DFT results

Crystal & Space group & System & Theory & Remark & Volume [Å³ per atom] \\
\hline
VCu2Ge & I4/mmm & - & GGA-PBEsol & - & 12.7 \\
Au1 Pt2 Sn4 & #166 & +2% biaxial strain in the (0001) plane & r²SCAN & - & 22.7 \\
Cd2 Hg2 S3 Se1 & #6 & -2.25% biaxial strain in the (010) plane & GGA-PBEsol & - & 25.4 \\
Ac2 Al1 Cr1 O6 & #123 & - & HSE06 & not the ground state & 11.8 \\
zinc-blende Si$_{0.5}$Ge$_{0.5}$ & - & +2% uniaxial strain along [001] & PET-OMat-S (machine-learned potential) & - & 22.2 \\
Si4 Ta1 Ti1 & #13 & -1.5% biaxial strain in the (100) plane & r²SCAN & - & 13.9 \\
Cl5 K3 Mn1 & #140 & no spin & r²SCAN & - & 27.3 \\
Ga1 O4 Os1 & #14 & - & PET-MAD-S 1.6 (machine-learned potential) & - & 10.4 \\